Computed values

r2SCAN predicts that Ni4GaGe3 (Pmc21, orthorhombic) has a ρ of 8.20 g/cm³, an energy relative to the most stable decomposition products of 20 meV atom⁻¹, an energy of cohesion of 4.41 eV/atom and a N(EF) of 0.40 per eV per atom.

r2SCAN predicts that TlTiS2 (P63/mmc, hexagonal) has a ρ of 6.13 g/cm³, an energy relative to the most stable decomposition products of 15 meV atom⁻¹, an energy of cohesion of 4.37 eV/atom and a N(EF) of 0.59 per eV per atom.

r²SCAN+rVV10 predicts that NaAlTe2 (I4/mcm, tetragonal) has a ρ of 4.42 g/cm³, an energy relative to the most stable decomposition products of -5 meV atom⁻¹ and an energy of cohesion of 3.28 eV/atom.

r²SCAN+rVV10 predicts that half-Heusler FeZrTe has a ρ of 8.28 g/cm³, an energy relative to the most stable decomposition products of 254 meV atom⁻¹ and an energy of cohesion of 4.91 eV/atom.

r²SCAN+rVV10 predicts that LiGaTe2 (lithium gallium ditelluride) (P-3m1, trigonal) has a ρ of 4.75 g/cm³, an energy of cohesion of 3.01 eV/atom and a N(EF) of 0.012 per eV per atom.

r2SCAN gives CsNi3ScHf2Te6 (P31m) a ρ of 5.59 g/cm³, an energy relative to the most stable decomposition products of -11 meV atom⁻¹ and an energy of cohesion of 4.43 eV/atom.

r²SCAN+U predicts that Fe4W2O9 (Cc, monoclinic) has a ρ of 7.21 g/cm³ and an energy relative to the most stable decomposition products of 78 meV atom⁻¹.

r²SCAN+U predicts that Ba4Sr4PbFe4Hf2O16Br6 (P2/m, monoclinic) has a ρ of 5.87 g/cm³ and an energy relative to the most stable decomposition products of 43 meV atom⁻¹.

r2SCAN gives CeTiN2 (Pnma, orthorhombic) a ρ of 7.08 g/cm³, an energy of cohesion of 6.34 eV/atom and a N(EF) of 0.717 per eV per atom.

r2SCAN gives TiWSi4 (P6422, hexagonal) a ρ of 7.01 g/cm³, an energy relative to the most stable decomposition products of 5 meV atom⁻¹, an energy of cohesion of 5.64 eV/atom and a N(EF) of 0.37 per eV per atom.

r2SCAN gives Zr2TaNb6Pb (P4/nmm) a ρ of 9.41 g/cm³, an energy relative to the most stable decomposition products of 72 meV atom⁻¹, an energy of cohesion of 6.08 eV/atom and a N(EF) of 1.12 per eV per atom.

r2SCAN gives ReIrGeSi2 (Pbcn, orthorhombic) a ρ of 11.48 g/cm³, an energy relative to the most stable decomposition products of 23 meV atom⁻¹ and an energy of cohesion of 5.98 eV/atom.